With r2SCAN, we obtain for Pb2ZrNbO6 (P4/mmm, No. 123) (12 GPa) a dilatation ΔV/V of -5.672 %.
With AM05, we obtain for hafnium orthosilicate (P63mc, No. 186) a calculated electronic band gap of 5.4 eV. Experimentally, HfSiO4 (amorphous) has a band gap of 6.0 eV.
With RPBE, we obtain for CoIrGe2Si2 (R-3m) an average volume per atom of 16 A^3/atom.
Calculations on CsKCl2 (R-3m) (at 6 GPa) with LDA yield a calculated electronic band gap of 4.8 eV.
Calculations on CsCl-type NiMn with RPBE yield a D(E) averaged from about 0.2 eV below to about 0.2 eV above E_F of 0.743 states/eV per atom, a ⟨v_F⟩ of 3.714 10⁵ m/s, a degree of spin polarisation around E_F of -51.97 % and a maximum local spin moment of 3.525 Bohr magnetons.
With GW (G0W0@PBE), we obtain for AlIn2N3 (P-3m1) a calculated electronic band gap of 1.6 eV.
Calculations on AlCd2 (I4/mmm) (on the lattice of AlAu2) with PBEsol (remark: without LO-TO splitting) yield a top zone-centre optical mode of 264 cm-1.
With PBEsol, we obtain for WIr3O8 (C2/m, No. 12) ((100) in-plane biaxial strain of +0.75%) a D(E) averaged from about 0.4 eV below to about 0.4 eV above E_F of 0.419 states/eV per atom.